With SCAN, we obtain for CaPtGeH (P4/nmm) (remark: doubtful: it includes the strain energy of another functional's geometry) a ΔEf of -0.79 eV per atom.
With r²SCAN, we obtain for RbLiTe (P4/nmm) an a of 4.957 Å, a c of 7.954 Å, a density ρ of 3.739 g/cm³ and a ⟨dNN⟩ of 3.141 Å.
With GGA-PBEsol, we obtain for TlBiS2 (R-3m) (at 0.5 GPa) (remark: without LO-TO splitting) a highest optical phonon frequency at Γ of 238 cm^-1.
As measured, ZnI2 (P-3m1) has a formation enthalpy of -0.719 eV/atom (CdI2 type). Calculations on ZnI2 (P-3m1) with BEEF-vdW yield a ΔEf of -0.68 eV per atom.
With GGA-PBEsol, we obtain for Pb3SnSe3Te (R3m) (-2% equibiaxial strain in (0001)) a strain energy of 5.061 meV atom⁻¹ and an avg. in-plane stress (+ = tension) of -1.385 GPa.
Calculations on Ta6Nb (R-3) with MACE-MPA-0 (machine-learned potential) yield a lowest Γ-point phonon frequency excluding acoustic modes (imaginary reported as negative) of 73.78 cm^-1.
Calculations on CuGaSeS (Cc) with r²SCAN yield a G_VRH of 35.62 GPa, a modulus of elasticity (Hill average) of 92.63 GPa, a highest Γ-point phonon frequency of the simulation cell of 340.1 cm^-1, an energy relative to the composition-weighted average of CuGaSe2 and CuGaS2 in their I-42d forms of 5.047 meV atom⁻¹, a Poisson's ratio (Hill) of 0.300 and a polycrystalline longitudinal sound velocity of 4.979 km s⁻¹.
Calculations on MgY3S (Pm-3m) with r²SCAN yield a lowest Γ-point phonon frequency excluding acoustic modes (imaginary reported as negative) of 99.61 cm^-1.
With TASK, we obtain for CsRhS2 (R-3m) a hole effective mass mh* harmonically averaged over directions of 1.050 m_e.
With HSE, we obtain for AlIn2N3 (Imm2) a calculated band gap Eg of 1.61 eV.
Calculations on Rb2AuCuSe2 (C2/m) with LDA (remark: without LO-TO splitting) yield a highest optical phonon frequency at Γ of 329 cm^-1.
Calculations on In2Ga2PAs3 (P3m1) (uniaxially strained by +1.2% along [0001]) with vdW-DF2 yield a strain energy of 1.158 meV atom⁻¹ and a tension-positive uniaxial stress of 1.061 GPa.
With LDA, we obtain for HfMo2Si2C5 (P3m1) (using the TiMo2Si2C5 cell parameters) a DOS within ~0.2 eV of EF of 0.346 states/eV per atom.
With GGA-PBEsol, we obtain for MgCd2S3 (P3m1) (+1.2% equibiaxial strain in (0001)) an electron effective mass of 0.16 m_e.
Calculations on K3NaMoWO8 (P3m1) with TASK (remark: doubtful) yield a hole effective mass mh* harmonically averaged over directions of 3.776 m_e.
Calculations on CdZn4O5 (R3m) with r²SCAN (remark: without LO-TO splitting) yield a highest optical phonon frequency at Γ of 586 cm^-1.
Calculations on Pb2Ge3C (Imm2) with HSE (remark: without LO-TO splitting) yield a highest optical phonon frequency at Γ of 599 cm^-1.
With r²SCAN, we obtain for Zn6STe5 (C222) an electron effective mass of 0.13 m_e.
With MACE-MPA-0 (machine-learned potential), we obtain for Ti2AgCuAl2 (P-6m2) a stiffness matrix element C44 of 50.39 GPa, a Poisson's ratio (Hill) of 0.269, a polycrystalline longitudinal sound velocity of 5.657 km s⁻¹, a vt (polycrystal) of 3.180 km s⁻¹ and a θD^el of 420.6 K.
With r²SCAN, we obtain for La2CuAg (R3m) a ΔEf of -0.02 eV per atom.
With PET-OMAD-S (machine-learned potential), we obtain for Pb3Cd2S5 (R-3m) an atomic volume of 23.1 Å3/atom.
Calculations on CaHfNb2B8 (Immm) with GGA-PBEsol yield a ΔEf of -0.77 eV per atom.
Calculations on B5N3AsP (Amm2) with HSE yield a ΔEf of -0.39 eV per atom.
With GGA-PBEsol, we obtain for Cd4TaNbN6 (C2) a θD^el of 285.9 K.
Calculations on KSrZr2O6 (P4/mmm) with SevenNet-0 (machine-learned potential) (remark: without LO-TO splitting) yield a highest optical phonon frequency at Γ of 695 cm^-1.
Calculations on NaHSe (Amm2) with r2SCAN+rVV10 (remark: doubtful: this method may have relaxed the cell to another structure than the given one) yield an atomic volume of 19.3 Å3/atom.
Calculations on AlGaS5 (I-4) with r²SCAN yield a ΔEf of -0.59 eV per atom.
Experiment gives unstrained Ti3Al (P63/mmc) a resistivity of 210 μΩ cm. With r²SCAN, we obtain for Ti3Al (I4/mmm) (using the Ti3In cell parameters) an electrical resistivity at 300 K of 55.3 μΩ·cm.
Calculations on fergusonite LuNbO4 (C2/c) with vdW-DF2 (remark: doubtful: it includes the strain energy of another functional's geometry) yield a ΔEf of -3.41 eV per atom.
With HSE, we obtain for RbNaZnO2 (C2/c) a ΔEf of -1.35 eV per atom.
Calculations on PbSn3Te4 (Cmmm) with SG4 yield an atomic volume of 31.3 Å3/atom.
With GGA-PBEsol, we obtain for TlSiP (R3m) (using the AlSiP cell parameters) a DOS within ~0.2 eV of EF of 0.070 states/eV per atom.